First-principles data

CH₃CHOH on CH₃-precovered Ru(0001) (5.9 CH₃/nm²), cell cross-section 1.02 nm^2 / rev-vdW-DF2 / shortest adsorbate-to-substrate C–Ru bond distance: 2.16 Å / shortest adsorbate-to-substrate O–Ru bond distance: 2.21 Å / longest intra-adsorbate C-H bond length: 1.11 Å / length of the C–C bond in the adsorbed state: 1.52 Å / C–O bond length in the adsorbate: 1.50 Å / O–H bond length in the adsorbate: 0.98 Å